- LaTiPO (space group P4/nmm): r2SCAN meta-GGA mean Bader basin volume (La) 20.1 Å³, mean Bader basin volume (Ti) 12.0 Å³, mean Bader basin volume (P) 29.8 Å³, mean Bader basin volume (O) 13.7 Å³
- NbTiSr₂O₆ (space group P4/mmm, no. 123): r2SCAN+U permittivity at 633 nm (ε1) 1.4, permittivity at 633 nm (ε2) 0.18
- UPb₂Tl₃Se₆ (space group C2/m, no. 12): r2SCAN+rVV10 net magnetic moment 0.00 μB per atom
- NiPbNa₂F₈ (space group Cmmm, no. 65): r2SCAN+U shifted to the HSE06 gap onset of direct absorption at 1 per μm 3.16 eV, computed onset above band gap 0.43 eV, onset of direct absorption at 10 per μm 5.95 eV, direct absorption at 589 nm 0.00 per μm, efficiency of an ideal solar cell 0.5 μm thick by direct absorption 3.1 %
- Ir₂PaEu (space group Pmmn, no. 59): r2SCAN meta-GGA formation energy -0.82 eV per atom
- Mo₃NbTa (space group C2/m, no. 12): r2SCAN meta-GGA resistivity times mean free path along worst axis 10.4 ×10⁻¹⁶ Ω m²
- La2Ir (space group Pnma), 193Ir Mössbauer spectrum: r2SCAN meta-GGA isomer shift against Ir metal (Ir) 3.70 mm/s
- CdTlBr₂Cl (space group P4/mmm, no. 123): r2SCAN+rVV10 electron density of states mass 0.23 m_e, effective density of conduction states at 300 K 2.8e+18 per cm³, distance to the next conduction band 3.91 eV, hole mass 0.72 m_e, hole density of states mass 2.0 m_e, effective density of valence states at 300 K 6.9e+19 per cm³
- Cr₂InTlO₈ (space group C2/m, no. 12): HSE06 hybrid DFT computed band gap 3.41 eV
- Bi₄AuAg₃Ba₂ (space group P4̄m2, no. 115): r2SCAN+rVV10 formation energy -0.48 eV per atom
- Ga₄PdMg (space group Cmcm, no. 63): r2SCAN meta-GGA mean Bader basin volume (Mg) 6.9 Å³, mean Bader basin volume (Pd) 22.1 Å³, mean Bader basin volume (Ga) 18.9 Å³
- ScHBr₂ (space group R3m, no. 160): r2SCAN+rVV10 shifted to the HSE06 gap refractive index at long wavelengths 2.25, electronic permittivity 5.08, refractive index at 589 nm 2.36, birefringence at long wavelengths 0.118, birefringence at 589 nm 0.160, Abbe number 16
- Ni₄ZrB (space group P6/mmm, no. 191): r2SCAN meta-GGA bulk modulus 212 GPa
- Ag₂NaCsI₄ (space group I222, no. 23): r2SCAN+rVV10 electron mass (along a) 0.52 m_e, electron mass (along b) 0.64 m_e, electron mass (along c) 0.92 m_e
- Al₂Ir₂Co₂MnZr (space group P4̄m2, no. 115): r2SCAN meta-GGA absorption of a small sphere in water (400 to 700 nm) 8.7 μm²/μm³, absorption of a small sphere in water (700 to 1350 nm) 3.5 μm²/μm³
- Hf₆BSb₂ (space group P6̄2m, no. 189): r2SCAN meta-GGA reflectance (450 nm) 45 %, reflectance (550 nm) 53 %, reflectance (633 nm) 55 %, reflectance (650 nm) 55 %
- NaCs₂AsS₄ (space group C2/m, no. 12): r2SCAN+rVV10 field gradient Vzz (Na) -0.75 ×10²¹ V/m², field gradient's asymmetry (Na) 0.87, quadrupole coupling size (Na) 1.89 MHz, highest NQR line (Na) 1.06 MHz, field gradient Vzz (As) -2.50 ×10²¹ V/m², field gradient's asymmetry (As) 0.28
- EuAu2In4 (space group Pnma): r2SCAN meta-GGA states at the Fermi level per eV per atom of its element (Eu 5d) 0.41, states at the Fermi level per eV per atom of its element (Eu 4f) 0.47, states at the Fermi level per eV per atom of its element (Au 5d) 0.069, states at the Fermi level per eV per atom of its element (In 5s) 0.078, states at the Fermi level per eV per atom of its element (In 5p) 0.33
- CrMgYS₄ (space group Imma, no. 74): r2SCAN meta-GGA hole mass (along b) 0.86 m_e, hole mass (along c) 3.8 m_e, hole mass (along a) 4.3 m_e
- Li₂MoP₂O₈ (space group Cc, no. 9): HSE06 hybrid DFT computed least direct gap 1.90 eV
- Bi₂Rh₂TiHf (space group Pm, no. 6): r2SCAN meta-GGA bulk over shear modulus 2.73, longitudinal sound speed 4.27 km/s, transverse sound speed 2.12 km/s, mean sound speed 2.38 km/s, Debye temperature 257 K, minimum lattice thermal conductivity 0.62 W/(m K)
- epsilon-Ti₂N: r2SCAN meta-GGA mean interband ε2 from 800 to 2500 nm 25
- Al₃Pt₄Y₂ (space group Cmce, no. 64): r2SCAN meta-GGA nearest neighbours (Pt–Al) 2.52 Å, nearest neighbours (Y–Pt) 3.01 Å
- FeRh3Ir (space group P21/m): r2SCAN meta-GGA mean Bader charge (Fe) 0.77 e, mean Bader charge (Rh) -0.15 e, mean Bader charge (Ir) -0.32 e